Simulation summary

InScAl2S6 (space group Cm, No. 8); DFT (r2SCAN); avg. 1NN shell distance (S site) 2.386 Å